HSE06 hybrid DFT gives Pb12Bi2Se15 (R-3m) a calculated band gap of 0.65 eV.